First-principles data

r²SCAN on r²SCAN+rVV10 geometries gives a surface Rh atom (bonded to 9 Rh, and to N of the adsorbate; 0.1 Å above the adsorbate-free surface's top heavy atom) beside intact adsorbed pyrrole on bare Rh(111) (coverage 1.01 per nm²) an initial-state Bader charge of Rh (no core hole) of 0.10 e and a net Bader charge of the core-ionized rhodium atom, core-hole charge included of -0.02 e.